B2GP-PLYP-D3(BJ)//ωB97X-D3(BJ) gives the gas-phase dissociative ionization e⁻ + Mo(CO)(CNMe) → Mo(CO)⁺ + CNMe + 2 e⁻ (CNMe: methyl isocyanide) (remark: not checked against measurements; a ground state's spin is unsure) a thermochemical reaction threshold ΔE(0 K) of 8.34 eV. HSE06-D3//r2SCAN+rVV10 gives benzene adsorbed on α-cristobalite SiO2(101) with 2.4 OSiMe3 and 2.4 OH per nm² (coverage 0.61 per nm², intact) (remark: not checked against measurements; one of several forms of this termination) an E_ads (negative for stable adsorption) of -0.56 eV.